Computed values

compound; space group; theory; result
TaCrGaC; P6_3mc, no. 186; DFT (r2SCAN); "average Ta Bader charge 1.28 e; average Cr Bader charge 1.07 e; average Ga Bader charge -0.56 e; average C Bader charge -1.78 e"
FeSb3(PO4)6; R3, no. 146; r2SCAN+U; "average Fe Bader charge 2.12 e; average Sb Bader charge 3.31 e; average P Bader charge 3.91 e; average O Bader charge -1.48 e"
CaRhIrO6; P-31c, no. 163; DFT (r2SCAN); "average Ca Bader charge 1.67 e; average Rh Bader charge 1.71 e; average Ir Bader charge 2.19 e; average O Bader charge -0.93 e"
MgRh2Sn2; P4/mbm, no. 127; DFT (r2SCAN); "average Mg Bader charge 1.56 e; average Rh Bader charge -1.10 e; average Sn Bader charge 0.32 e"
ZrTiPt; Amm2, no. 38; DFT (r2SCAN); "average Zr Bader charge 1.27 e; average Ti Bader charge 0.57 e; average Pt Bader charge -1.84 e"
ErMgAg; P-62m, no. 189; DFT (r2SCAN); "average Er Bader charge 1.42 e; average Mg Bader charge 1.29 e; average Ag Bader charge -2.71 e"
C4H5CdN3O6; P2_1/c, no. 14; r2SCAN+rVV10; "average Cd Bader charge 1.43 e; average C Bader charge 1.45 e; average O Bader charge -1.25 e; average N Bader charge -0.95 e; average H Bader charge 0.63 e"
ZrIn; I4_1/amd, no. 141; DFT (r2SCAN); "average Zr Bader charge 0.98 e; average In Bader charge -0.98 e"
C3H4BN2Cl3; P-1, no. 2; r2SCAN+rVV10; "average C Bader charge 0.64 e; average H Bader charge 0.25 e; average B Bader charge 2.13 e; average N Bader charge -1.45 e; average Cl Bader charge -0.72 e"
Cs2HfIBr5; I4mm, no. 107; r2SCAN+rVV10; "average Cs Bader charge 0.86 e; average Hf Bader charge 2.29 e; average I Bader charge -0.62 e; average Br Bader charge -0.68 e"
BaNi2Ga; P6_3/mmc, no. 194; DFT (r2SCAN); "average Ba Bader charge 1.15 e; average Ni Bader charge -0.50 e; average Ga Bader charge -0.14 e"
Nb3O; R-3c, no. 167; DFT (r2SCAN); "average Nb Bader charge 0.47 e; average O Bader charge -1.40 e"